Computed values

The H_{i}–Ca_{Ga} pair in beta-Ga2O3 (charge +1, spin 1/2, on the Ga site with 6 O at a mean 2.00 Å, about C1 symmetry, nucleus: O with 2 Ga at 1.90 to 2.07 Å and 1 Ca at 2.31 Å, with the most spin) was studied in r2SCAN on HSE06 geometries, where its quadrupole coupling eQVzz/h of ¹⁷O equals -11.2 MHz and its net spin on the atom (in its Voronoi cell) equals 0.709 electrons.